Crystal & System & Theory & Remark & Result \\
\hline
otherwise H-covered Si(110) & band of the Ge-H stretch of GeH bonded to Ge and two Si (one mode per cell) at the reacting site after the step BH3(g) → BH2* + H* (at two bonded surface atoms (bare Ge and bare Ge)), 1.3 nm² cell & r²SCAN+rVV10 & the product may have lower forms & harmonic wavenumber 2062 cm-1; anharmonic wavenumber (Morse estimate) 1982 cm-1; harmonic wavenumber with D in place of H 1468 cm-1 \\
clean NiSi(010) surface (indexed in Pnma with b as the shortest axis) & O atom (bonded to C and Ti, and to Si of the surface; one of 2 alike) of intact adsorbed Ti(OiPr)4, adsorption density 0.44 nm⁻² & RPBE ΔSCF on r²SCAN+rVV10 geometries & its lab check passed, but had no case like this; the thin slab distorts; the surface is metastable, as it has a lower form; partly dissociated, with a bond stretched by over 18% & core-level O 1s binding energy (from the Fermi level, calibrated to one measured line) 532.17 eV \\
reaction Ru(CH2CHCH2)2(cod)* + H* → Ru(CH2CHCH2)(cod)* + CH3CHCH2* on Ru(0001) precovered with 10.1 H per nm² & 1.59 nm² cell, cod: 1,5-cyclooctadiene & RPBE//rev-vdW-DF2 & the search may have missed a lower arrangement of the layer; only an estimate, as no saddle converged & activation barrier from the separately adsorbed reactants 1.26 eV \\
surface reaction SiH$_{3}$N(CH$_{3}$)$_{2}$* → SiH$_{2}$N(CH$_{3}$)$_{2}$* + H* on nickel-terminated δ-Ni$_{2}$Si(100) (axes b < a < c) precovered with 5.7 chlorine atoms/nm² & 1.05 nm² surface supercell & rev-vdW-DF2 & this method missed its lab check on clean surfaces' barriers; the layer rearranges into a higher form than its reference, and a lower one may exist; it may split as it lands & activation barrier from the adsorbed reactant 0.00 eV \\
zincite (zinc(II) oxide) & sulfur at the oxygen position next to nitrogen at the oxygen position ($\mathrm{S_{O}}$–$\mathrm{N_{O}}$), charge +2, spin 1/2, about C1 symmetry, nucleus: Zn with 3 O at 1.95 to 1.97 Å and 1 N at 2.05 Å, 2.05 Å from the atom with the most spin & DFT-HSE06 & - & quadrupole coupling eQVzz/h of ⁶⁷Zn 15.0 MHz; field-gradient asymmetry η 0.52; net spin on the atom (in its Voronoi cell) 0.005 electrons; net s spin on the atom (in its PAW sphere) -0.002 electrons; net p spin on the atom (in its PAW sphere) -0.002 electrons; net d spin on the atom (in its PAW sphere) 0.008 electrons \\
(OH + H)/Ge(100)-(2×1) (one pair per dimer, all OH on one side of the row) & Mo atom (bonded to 2 O and 2 Cl, and to O of the surface) of intact adsorbed MoO2Cl2, adsorption density 0.78 nm⁻² & PBEsol ΔSCF on r²SCAN+rVV10 geometries & its lab check passed, but had no case like this; its calibration, in a metal, may not carry over; less sure, as electrons probably drifted into a level that the hole pulls down; functionals disagree widely; less sure for a transition metal in a compound & core-level Mo 3d5/2 binding energy (from the vacuum level of the adsorbate-free surface, calibrated to one measured line) 235.76 eV \\
the reaction Co(tmeda)Cl2* → Co(tmeda)Cl* + Cl* on Co/Si-terminated CoSi(100) precovered with 3.8 I per nm² & 1.56 nm² cell, tmeda: tetramethylethylenediamine & RPBE//rev-vdW-DF2 & the search may have missed a lower arrangement of the layer & activation barrier from the adsorbed reactant 0.58 eV \\
Se-site-doped 2H-MoSe$_{2}$ (P63/mmc) with an atomic ratio F/(Se + F) of 2.08% (6.7×10²⁰ cm⁻³) & bulk layered crystal, periodic neutral dopants, undoped r2SCAN+rVV10 lattice, site symmetry m, no SOC & TASK on r²SCAN+rVV10 geometries & not checked against measurements; another form is close in energy, and other methods may prefer it & magnetic moment per dopant 1 μB; magnetic moment on F 0.04 μB; magnetic moment on F's neighbors 1.08 μB \\
AlN(0001) with 75% F coverage relative to the top-layer Al sites & Al atom (bonded to 3 Cl, and to 2 F of the surface) of intact adsorbed AlCl3, adsorption density 1.00 nm⁻² & r²SCAN on r²SCAN+rVV10 geometries & the slab has an unscreened polarization field; partly dissociated, with a bond stretched by over 18%; at best metastable, as a reacted form is lower; a bond of the surface opens & Bader charge of Al (ground state) 2.46 e; Bader charge of Al (with the core hole, counting its charge) 2.72 e; adsorbate's gain of Bader electrons with the core hole (which overstates the charge transfer) 0.22 \\
monoclinic HfO$_{2}$($\bar{1}$11) fluorinated to 18.3 F atoms/nm² & intact adsorbed HNMe2, adsorption density 0.76 nm⁻² & r²SCAN on r²SCAN+rVV10 geometries & the surface is metastable, as it has a lower form; a bond of the surface opens & shift of the vacuum level by the adsorbate (relative to the adsorbate-free surface) -0.67 eV \\
the aqueous cleavage of the Si-O bond of Si(CF3)(OH)2-OSiH3 (a cluster model of a low-k film or a silane's monolayer) by water (helped by H3PO4) & 3 further explicit waters, etchant at 1 mol/L, an alternative to the lowest path found, associative path & ωB97M-V/C-PCM//B3LYP-D4 & this method missed its lab check & Gibbs energy barrier at 25 °C (largest rise from the reactants or any minimum reached first) 59.0 kJ/mol \\
amorphous oxide of In and Ga in the atomic ratio 3:1 & O atom (bonded to 4 In; 3.54 Å from the defect) at interstitial H (charge -1; as a hydroxyl; nearest metals In at 2.6 Å, In at 2.6 Å, In at 2.9 Å, In at 3.2 Å and In at 3.5 Å) & LAK on r²SCAN geometries & such values missed their lab check; a learned potential made the glass; metals trap two of the electrons, and in HSE06 such forms are almost never as stable as charge +1 & quadrupole coupling C_Q of ¹⁷O -1.52 MHz \\
AlCl3* → AlCl2* + Cl* on Al/Sc-terminated Al3Sc(111) with 3.0 Cp/nm² preadsorbed & cell cross-section 2.03 nm^2 & harmonic transition-state theory on r²SCAN+rVV10//rev-vdW-DF2 & the same calculation in rev-vdW-DF2 missed its lab check on clean surfaces' barriers; the saddle has no imaginary mode on a rigid slab; the surface itself rearranges; may include a further rebuilding of the surface; may be too fast, as any rise to the separated fragments isn't counted & log10 of the reaction probability per collision from the gas (300 °C, if the layer doesn't block it) 0.0 \\
h-boron nitride & antisite boron on the nitrogen sublattice next to antisite boron on the nitrogen sublattice ($\mathrm{B_{N}}$–$\mathrm{B_{N}}$), at the measured lattice, charge -2, atom: N with 3 B at 1.38 to 1.44 Å, 2.5 Å from the defect & HSE06 ΔSCF on r²SCAN geometries & such values missed their lab check & core-level N 1s binding-energy shift (relative to the perfect crystal) -2.88 eV \\
α-cristobalite SiO$_{2}$(101) at a hydroxyl coverage of 4.9 nm⁻² (one OH per silanol Si) & reaction O-Si(OEt)3* + OH → O-Si(OEt)2(OCHMe)* + H2O (hydrogen abstraction by a radical; following O-H* + Si(OEt)4 → O-Si(OEt)3* + EtOH; the grafted Si is bonded to one O of the surface), 1.63 nm² surface cell & HSE06-D3(BJ)//r²SCAN+rVV10 with a CCSD(T) cluster correction & not checked against measurements & reaction energy (from the separated reactants to the separated products) -0.83 eV; reaction energy (from the separated reactants to the adsorbed products, before desorption) -1.45 eV; desorption energy of the gaseous product 0.62 eV \\
(11$\bar{2}$0) surface of α-AlF$_{3}$ & reaction Al* + 3 F* + HCOOH(g) → Al vacancy + AlF2(HCOO)(g) + HF(g) at a top Al atom (originally bonded to 5 F), surface unit cell of 1.39 nm² & rev-vdW-DF2//r²SCAN+rVV10 & r2SCAN+rVV10 missed its lab check on which materials etch & overall reaction energy per atom removed 3.26 eV \\